Computed values

| formula | symmetry | method | remark | elastic constant C11 [GPa] | elastic constant C12 [GPa] | elastic constant C13 [GPa] | elastic constant C33 [GPa] | elastic constant C44 [GPa] |
|---|---|---|---|---|---|---|---|---|
| C2SiZr | P6_3mc | PBE | doubtful: the cell is unstable against strain in DFT | 176.4 | 181.6 | 88.86 | 341.8 | 5.75 |
| N2PbTi | P4/nmm | PET-OMAD-S (machine-learned potential) | - | 220.9 | 127.0 | 83.15 | 218.0 | -125.9 |